DD-PBE0 on HSE06 geometries predicts that Zn on Ge's site in rutile GeO2 [P42/mnm] (charge -1, spin 1/2, about D2h symmetry) has a total net spin on germanium atoms of -0.02 electrons, a total net spin on oxygen atoms of 0.82 electrons and a total net spin on zinc atoms of 0.19 electrons.

DD-PBE0 on HSE06 geometries predicts that Ge on Zr's site next to Si on Zr's site in monoclinic ZrO2 [P21/c] (charge +1, spin 1/2, about C1 symmetry) has a total net spin on germanium atoms of 0.00 electrons, a total net spin on oxygen atoms of 1.02 electrons, a total net spin on silicon atoms of 0.00 electrons and a total net spin on zirconium atoms of -0.02 electrons.